Q: What does r²SCAN give for polar orthorhombic (Pca21) ZrO2 with In on 6.25% of the cation sites and compensating vacancies on 1.56% of the O sites ((111) film at +2% biaxial strain, one quasi-random Zr30In2O63 cell, uniform polarization reversal through the tetragonal structure) (remark: not checked against measurements; probably an upper bound)?
A: The energy barrier to polarisation reversal, ΔEb is 19.8 meV per formula unit.

Task: estimate the r2SCAN+rVV10 result for wurtzite-structure AlN containing 8.33 at.% calcium and 8.33 at.% titanium relative to total cations ((0001)-oriented film at 0% epitaxial strain, biaxial, one Al40Ca4Ti4N48 special quasirandom structure, uniform switching through the hexagonal layered (h-BN-type) phase) (remark: not checked against measurements).
Answer: energy barrier to polarisation reversal, ΔEb 366.8 meV per formula unit, ΔE between final and initial polarization states, E_final − E_initial, with dopants kept on their original sites 15.3 meV per formula unit and switched charge density along c divided by two (Ps) 126.8 μC/cm²

Q: What does GGA-PBEsol give for wurtzite-structure AlN containing 12.5 at.% gallium and 12.5 at.% lutetium relative to total cations (σ = 0, Al36Ga6Lu6N48 SQS (one configuration), lowest path found for P reversal of 48 f.u., no constraint on the path) (remark: not checked against measurements)?
A: The energy barrier to polarisation reversal, ΔEb is 78.0 meV per formula unit.

Q: What does r2SCAN+rVV10 give for Sr-doped, O-deficient Pca2_1 Hf0.5Zr0.5O2 with Sr on 3.12% of cation sites and O vacancies on 1.56% (charge-compensating) plus 1.56% (uncompensated) of the O sites (stress-free boundary conditions, one quasirandom Zr16Hf15SrO62 simulation cell, whole-cell polarization switching that swaps polar and spacer layers) (remark: not checked against measurements)?
A: The energy barrier to polarisation reversal, ΔEb is 52.3 meV per formula unit, the ΔE between final and initial polarization states, E_final − E_initial, with dopants kept on their original sites is 23.2 meV per formula unit and the switched charge density along c divided by two (Ps) is 47.8 μC/cm².

Task: estimate the HSE06 on r2SCAN+rVV10 geometries result for AlN (wurtzite, overall cation-site occupancy: Mg 25%, Hf 25%, dopants in full columns along c) (Al24Mg12Hf12N48 cell relaxed to zero stress, spatially uniform P reversal passing through the layered hexagonal configuration) (remark: not checked against measurements).
Answer: energy barrier to polarisation reversal, ΔEb 54.2 meV per formula unit

Task: estimate the GGA-PBEsol result for neodymium-doped HfO2 in the polar Pca2_1 phase, Nd on 6.25% of cation sites with compensating V_O on 1.56% of O sites (biaxially strained (-2%) (001) film, single Hf30Nd2O63 SQS, coherent polarization reversal through the tetragonal structure) (remark: not checked against measurements; the tetragonal structure is distorted).
Answer: energy barrier to polarisation reversal, ΔEb 65.8 meV per formula unit, ΔE between final and initial polarization states, E_final − E_initial, with dopants kept on their original sites 35.8 meV per formula unit and switched charge density along c divided by two (Ps) 53.8 μC/cm²

Q: What does LDA give for wurtzite GaN with Ca on 12.5% of the cation sites and Ge on 12.5% of the cation sites (stress-free, one quasi-random Ga36Ca6Ge6N48 cell, lowest unconstrained path found for polarization reversal in 48 formula units) (remark: not checked against measurements)?
A: The energy barrier to polarisation reversal, ΔEb is 82.1 meV per formula unit.

Q: What does GGA-PBEsol give for polar orthorhombic (Pca21) HfO2 with N on 1.56% of the anion sites and F on 1.56% of the anion sites (stress-free, Hf32O62NF cell, uniform polarization reversal with the polar and spacer layers swapping roles) (remark: not checked against measurements; another path to the same state is lower)?
A: The energy barrier to polarisation reversal, ΔEb is 99.9 meV per formula unit.

Q: What does GGA-PBEsol give for La,H-codoped polar orthorhombic HfO2 (Pca2₁) with La on 6.25% of cation sites and H on 3.12% of anion sites (σ = 0, Hf30La2O62H2 SQS (one configuration), lowest path found for P reversal of 32 f.u., no constraint on the path) (remark: not checked against measurements)?
A: The energy barrier to polarisation reversal, ΔEb is 40.3 meV per formula unit.

Q: What does HSE06 on r2SCAN+rVV10 geometries give for polar orthorhombic (Pca21) ZrO2 with Y on 3.12% of the cation sites and V on 3.12% of the cation sites (stress-free, one quasi-random Zr30YVO64 cell, lowest unconstrained path found for polarization reversal in 32 formula units) (remark: not checked against measurements)?
A: The energy barrier to polarisation reversal, ΔEb is 15.7 meV per formula unit.

Q: What does LDA give for Pca2₁ HfO2 with 12.5% Ce on the cation sites (0% biaxially strained (001) film, disorder represented by a single Hf28Ce4O64 SQS, concerted polarization flip, polar and spacer layers exchanging roles) (remark: not checked against measurements)?
A: The energy barrier to polarisation reversal, ΔEb is 52.1 meV per formula unit, the ΔE between final and initial polarization states, E_final − E_initial, with dopants kept on their original sites is 6.3 meV per formula unit and the switched charge density along c divided by two (Ps) is 50.5 μC/cm².

Q: What does LDA give for lanthanum-doped ZrO2 in the polar Pca2_1 phase, La on 6.25% of cation sites with compensating V_O on 1.56% of O sites ((111) film, +2% biaxial strain, Zr30La2O63 SQS cell, homogeneous polarization switching via Pbcm with O crossing the cation planes) (remark: not checked against measurements)?
A: The energy barrier to polarisation reversal, ΔEb is 136.7 meV per formula unit, the ΔE between final and initial polarization states, E_final − E_initial, with dopants kept on their original sites is -1.3 meV per formula unit and the switched charge density along c divided by two (Ps) is 69.8 μC/cm².

Q: What does r²SCAN give for Pca2₁ HfO2 with 6.25% Ti on the cation sites (+2% biaxially strained (001) film, disorder represented by a single Hf30Ti2O64 SQS, concerted polarization flip, polar and spacer layers exchanging roles) (remark: not checked against measurements; probably an upper bound)?
A: The energy barrier to polarisation reversal, ΔEb is 5.1 meV per formula unit.

Q: What does r²SCAN give for As-doped wurtzite Al0.75Sc0.25N (4.17% anion substitution) (zero stress, one Al36Sc12N46As2 SQS supercell, coherent switching path through the planar layered-hexagonal structure) (remark: not checked against measurements)?
A: The energy barrier to polarisation reversal, ΔEb is 215.6 meV per formula unit, the ΔE between final and initial polarization states, E_final − E_initial, with dopants kept on their original sites is 41.5 meV per formula unit and the switched charge density along c divided by two (Ps) is 111.8 μC/cm².

Task: estimate the r²SCAN result for Pca2₁ Hf0.25Zr0.75O2 with 6.25% Si on the cation sites (stress-free boundary conditions, one quasirandom Zr23Hf7Si2O64 simulation cell, whole-cell polarization switching that swaps polar and spacer layers) (remark: not checked against measurements; a more distorted form of the stress-free polar phase is lower).
Answer: energy barrier to polarisation reversal, ΔEb 13.8 meV per formula unit, ΔE between final and initial polarization states, E_final − E_initial, with dopants kept on their original sites -6.5 meV per formula unit and switched charge density along c divided by two (Ps) 36.9 μC/cm²

Task: estimate the r²SCAN result for wurtzite-structure AlN containing 12.5 at.% beryllium and 12.5 at.% tin relative to total cations (σ = 0, Al36Be6Sn6N48 SQS (one configuration), lowest path found for P reversal of 48 f.u., no constraint on the path) (remark: not checked against measurements).
Answer: energy barrier to polarisation reversal, ΔEb 68.7 meV per formula unit

Task: estimate the r²SCAN result for polar orthorhombic (Pca21) Hf0.5Zr0.5O2 ((101) film, -1% biaxial strain, Hf16Zr16O64 SQS cell, homogeneous polarization switching via Pbcm with O crossing the cation planes) (remark: not checked against measurements).
Answer: energy barrier to polarisation reversal, ΔEb 153.8 meV per formula unit and switched charge density along c divided by two (Ps) 67.6 μC/cm²

Q: What does r²SCAN give for polar orthorhombic (Pca21) Hf0.5Zr0.5O2 with Mg on 3.12% of the cation sites and Ta on 6.25% of the cation sites (stress-free, one quasi-random Zr15Hf14Ta2MgO64 cell, uniform polarization reversal with the polar and spacer layers swapping roles) (remark: not checked against measurements; another path to the same state is lower)?
A: The energy barrier to polarisation reversal, ΔEb is 58.4 meV per formula unit.

Q: What does HSE06 on r2SCAN+rVV10 geometries give for polar orthorhombic (Pca21) ZrO2 with Ga on 6.25% of the cation sites and compensating vacancies on 1.56% of the O sites ((001) film at -1% biaxial strain, one quasi-random Zr30Ga2O63 cell, uniform polarization reversal with the polar and spacer layers swapping roles) (remark: not checked against measurements)?
A: The energy barrier to polarisation reversal, ΔEb is 29.2 meV per formula unit.

Task: estimate the LDA result for polar orthorhombic ZrO2 (No. 29) with 3.12% of the anions replaced by N and 1.56% of the O sites vacant to balance charge (film normal (111), 0% biaxial strain, Zr32O61N2 supercell, collective polarization reversal through Pbcm (No. 57), oxygen crossing the cation planes) (remark: not checked against measurements).
Answer: energy barrier to polarisation reversal, ΔEb 149.9 meV per formula unit, ΔE between final and initial polarization states, E_final − E_initial, with dopants kept on their original sites 17.5 meV per formula unit and switched charge density along c divided by two (Ps) 66.5 μC/cm²

Q: What does GGA-PBEsol give for lutetium-doped HfO2 in the polar Pca2_1 phase, Lu on 6.25% of cation sites with compensating V_O on 1.56% of O sites (biaxially strained (-2%) (001) film, single Hf30Lu2O63 SQS, coherent polarization reversal through the tetragonal structure) (remark: not checked against measurements)?
A: The energy barrier to polarisation reversal, ΔEb is 59.5 meV per formula unit, the ΔE between final and initial polarization states, E_final − E_initial, with dopants kept on their original sites is 12.4 meV per formula unit and the switched charge density along c divided by two (Ps) is 55.5 μC/cm².

Task: estimate the r²SCAN result for polar orthorhombic (Pca21) Hf0.5Zr0.5O2 with Sr on 3.12% of the cation sites and compensating vacancies on 1.56% of the O sites ((111) film at +1% biaxial strain, one quasi-random Zr16Hf15SrO63 cell, uniform polarization reversal with oxygen crossing the cation planes, through Pbcm) (remark: not checked against measurements).
Answer: energy barrier to polarisation reversal, ΔEb 161.5 meV per formula unit, ΔE between final and initial polarization states, E_final − E_initial, with dopants kept on their original sites 0.5 meV per formula unit and switched charge density along c divided by two (Ps) 68.0 μC/cm²

Q: What does r2SCAN+rVV10 give for polar orthorhombic (Pca21) Hf0.5Zr0.5O2 with Gd on 12.5% of the cation sites and compensating vacancies on 3.12% of the O sites ((111) film at 0% biaxial strain, one quasi-random Hf14Zr14Gd4O62 cell, uniform polarization reversal with oxygen crossing the cation planes, through Pbcm) (remark: not checked against measurements)?
A: The energy barrier to polarisation reversal, ΔEb is 167.3 meV per formula unit, the ΔE between final and initial polarization states, E_final − E_initial, with dopants kept on their original sites is 26.0 meV per formula unit, the switched charge density along c divided by two (Ps) is 69.8 μC/cm² and the spontaneous polarization in the film thickness direction is 40.5 μC/cm².

Task: estimate the r2SCAN+rVV10 result for wurtzite-structure GaN containing 16.7 at.% calcium and 8.33 at.% niobium relative to total cations (zero stress, one Ga36Ca8Nb4N48 SQS supercell, coherent switching path through the planar layered-hexagonal structure) (remark: not checked against measurements).
Answer: energy barrier to polarisation reversal, ΔEb 320.8 meV per formula unit, ΔE between final and initial polarization states, E_final − E_initial, with dopants kept on their original sites 17.0 meV per formula unit and switched charge density along c divided by two (Ps) 122.9 μC/cm²

Task: estimate the r2SCAN+rVV10 result for Cd-doped wurtzite ZnO with Cd on 25% of cation sites ((0001)-oriented film at +3% biaxial strain, single Zn36Cd12O48 special quasirandom structure, lowest unconstrained polarization-switching path found for 48 formula units) (remark: not checked against measurements).
Answer: energy barrier to polarisation reversal, ΔEb 43.0 meV per formula unit

Q: What does HSE06 on r2SCAN+rVV10 geometries give for polar orthorhombic (Pca21) HfO2 with Y on 6.25% of the cation sites and compensating vacancies on 1.56% of the O sites ((111) film at -2% biaxial strain, one quasi-random Hf30Y2O63 cell, uniform polarization reversal with the polar and spacer layers swapping roles) (remark: not checked against measurements)?
A: The energy barrier to polarisation reversal, ΔEb is 51.1 meV per formula unit.

Q: What does r2SCAN+rVV10 give for gadolinium-doped HfO2 in the polar Pca2_1 phase, Gd on 12.5% of cation sites with compensating V_O on 3.12% of O sites ((001)-oriented film at 0% biaxial strain, single Hf28Gd4O62 special quasirandom structure, lowest unconstrained polarization-switching path found for 32 formula units) (remark: not checked against measurements; the saddle is unconfirmed)?
A: The energy barrier to polarisation reversal, ΔEb is 41.8 meV per formula unit.

Task: estimate the GGA-PBEsol result for wurtzite GaN with Li on 4.17% of the cation sites and Hf on 8.33% of the cation sites (stress-free, one quasi-random Ga42Hf4Li2N48 cell, lowest unconstrained path found for polarization reversal in 48 formula units) (remark: not checked against measurements).
Answer: energy barrier to polarisation reversal, ΔEb 89.6 meV per formula unit

Q: What does r²SCAN give for wurtzite ZnO with lanthanum substituted on 4.17% of cation sites and a compensating cation-vacancy concentration of 2.08% of cation sites (zero stress, one Zn45La2O48 SQS supercell, coherent switching path through the planar layered-hexagonal structure) (remark: not checked against measurements)?
A: The energy barrier to polarisation reversal, ΔEb is 126.6 meV per formula unit, the ΔE between final and initial polarization states, E_final − E_initial, with dopants kept on their original sites is -0.2 meV per formula unit and the switched charge density along c divided by two (Ps) is 84.4 μC/cm².

Task: estimate the r²SCAN result for Pca2₁ ZrO2 with 12.5% Ce on the cation sites (-2% biaxially strained (111) film, disorder represented by a single Zr28Ce4O64 SQS, concerted polarization flip, polar and spacer layers exchanging roles) (remark: not checked against measurements).
Answer: energy barrier to polarisation reversal, ΔEb 12.6 meV per formula unit, ΔE between final and initial polarization states, E_final − E_initial, with dopants kept on their original sites 5.3 meV per formula unit and switched charge density along c divided by two (Ps) 45.8 μC/cm²

Q: What does r2SCAN+rVV10 give for polar orthorhombic (Pca21) HfO2 with Ba on 3.12% of the cation sites and Mo on 3.12% of the cation sites (stress-free, one quasi-random Hf30BaMoO64 cell, uniform polarization reversal with the polar and spacer layers swapping roles) (remark: not checked against measurements)?
A: The energy barrier to polarisation reversal, ΔEb is 60.9 meV per formula unit, the ΔE between final and initial polarization states, E_final − E_initial, with dopants kept on their original sites is 1.7 meV per formula unit and the switched charge density along c divided by two (Ps) is 52.9 μC/cm².

Q: What does LDA give for wurtzite GaN with Mg on 16.7% of the cation sites and Ti on 16.7% of the cation sites ((0001) film at -2% biaxial strain, one quasi-random Ga32Mg8Ti8N48 cell, lowest unconstrained path found for polarization reversal in 48 formula units) (remark: not checked against measurements)?
A: The energy barrier to polarisation reversal, ΔEb is 103.1 meV per formula unit.